Computed values

When TiRuO4 (space group I41md) is calculated with r2SCAN+U, the current spin polarization along the optimal direction is 15 %, the largest altermagnetic splitting between spin-up and spin-down bands is 0.66 eV, the mean altermagnetic band splitting is 0.213 eV and the energy gain of the most stable altermagnetic configuration over the lowest non-altermagnetic one is 23.4 meV per magnetic atom.